DFT results

trigonal Na2BeGeAs2 (space group P3m1)
functional: SCAN
ΔH_f: -0.41 eV per atom

tetragonal MoRh8 (space group I4/mmm)
functional: WC
remark: doubtful: it includes the strain energy of another functional's geometry
ΔH_f: -0.13 eV per atom

AlGaSSe2 (space group Cm), Cm order with 57% unlike pairs
functional: vdW-DF3-opt1
remark: doubtful: it includes the strain energy of another functional's geometry
ΔH_f: -0.78 eV per atom

hexagonal niobium monoselenide (space group P-6m2)
functional: r2SCAN
ΔH_f: -0.68 eV per atom

orthorhombic Ti2TaCo (space group Ama2)
functional: LDA
remark: doubtful: it includes the strain energy of another functional's geometry
ΔH_f: -0.17 eV per atom

trigonal VSn3Se8 (space group P-3m1)
functional: LDA
remark: doubtful: it includes the strain energy of another functional's geometry
ΔH_f: -0.36 eV per atom

P3Te2S2 (space group C2/m)
functional: PET-MAD-S 1.6 (machine-learned potential)
ΔH_f: 0.23 eV per atom

Sc7P3 (space group P63mc)
functional: HSE06
ΔH_f: -1.08 eV per atom

trigonal HfCo2P2 (space group P-3m1)
functional: HSE06
remark: doubtful: it includes the strain energy of another functional's geometry
ΔH_f: -0.71 eV per atom

orthorhombic nickel subselenide (space group Cmcm)
functional: PET-OMat-S (machine-learned potential)
ΔH_f: -0.16 eV per atom
observed: Ni3Se2 (R32): formation enthalpy = -179.5 kJ/mol, or -0.3721 eV/atom (298.15 K, direct reaction calorimetry)

trigonal BaMnOsO6 (space group P312)
functional: r²SCAN-L
remark: doubtful: it includes the strain energy of another functional's geometry
ΔH_f: -1.90 eV per atom

tetragonal Sr2AgBi (space group P4/mmm), starting from P4/mmm structure 2
functional: r2SCAN
ΔH_f: -0.67 eV per atom

orthorhombic CoNiZnO4 (space group Imma)
functional: PBEsol
ΔH_f: -1.19 eV per atom

hexagonal CrCoGe (space group P63/mmc)
functional: PBEsol
ΔH_f: -0.12 eV per atom

Cu2InGaSe2Te2 (space group C2)
functional: rVV10
remark: doubtful: it includes the strain energy of another functional's geometry
ΔH_f: -0.29 eV per atom

tetragonal TiW2Mn (space group P4/nmm)
functional: vdW-DF
remark: doubtful: it includes the strain energy of another functional's geometry
ΔH_f: -0.10 eV per atom

orthorhombic yttrium monocarbide (space group Cmcm)
functional: RPA@r²SCAN
ΔH_f: -0.04 eV per atom

KTaO2 (space group P63/mmc)
functional: PBEsol
ΔH_f: -2.19 eV per atom

rhombohedral SrCa2Cu9 (space group R-3m)
functional: MACE-MPA-0 (machine-learned potential)
ΔH_f: -0.09 eV per atom

orthorhombic GeSc2S2Te2 (space group Pmm2)
functional: LDA
remark: doubtful: it includes the strain energy of another functional's geometry
ΔH_f: -1.11 eV per atom

ScNi3Ga2 (space group P63/mmc)
functional: r2SCAN
ΔH_f: -0.56 eV per atom

triclinic C15H10Se2 (space group P-1)
functional: r²SCAN+D3(BJ)
ΔH_f: 0.05 eV per atom

monoclinic Au3Ag7 (space group C2/m)
functional: r2SCAN
ΔH_f: -0.06 eV per atom

tetragonal Au2AsBi (space group I-42d)
functional: PBEsol
ΔH_f: 0.13 eV per atom

trigonal Ta2ZrS2Se4 (space group P3m1)
functional: HSE06+D3(BJ)
remark: doubtful: it includes the strain energy of another functional's geometry
ΔH_f: -1.12 eV per atom

orthorhombic Hf2SnGeO8 (space group Pmmn)
functional: SevenNet-0 (machine-learned potential)
ΔH_f: -2.57 eV per atom

tetragonal triuranium silicide (space group I4/mmm)
functional: MACE-MPA-0 (machine-learned potential)
ΔH_f: -0.23 eV per atom
observed: U3Si (I4/mcm): formation enthalpy = -22 kcal/mol (298 K)

orthorhombic TaFe2B4 (space group Immm)
functional: SevenNet-0 (machine-learned potential)
ΔH_f: -0.53 eV per atom

cubic Na2CdZnF6 (space group Fm-3m)
functional: HSE06
ΔH_f: -2.47 eV per atom

monoclinic Ba4Sn2As5 (space group P2/m)
functional: r2SCAN
ΔH_f: -0.86 eV per atom

tetragonal CrGeO4 (space group P-421m)
functional: r2SCAN
ΔH_f: -1.98 eV per atom

C4H9Cl2F3O3PSeSb (space group P21/c)
functional: vdW-DF-cx
remark: doubtful: it includes the strain energy of another functional's geometry
ΔH_f: -0.59 eV per atom